DFT results

the surface reaction CH3CH2I_ads → C2H5_ads + I_ads on Mo(110) with 5.3 × 10¹⁴ cm⁻² of preadsorbed I (1.12 nm² surface supercell) was studied in rev-vdW-DF2, where its C-I distance in the transition state (breaking bond) equals 2.76 Å, its magnitude of the transition state's imaginary frequency (rigid slab) equals 125 cm-1, its net Bader charge on the adsorbate in the transition state equals -0.31 e and its zero-point correction to the forward barrier equals -0.09 eV.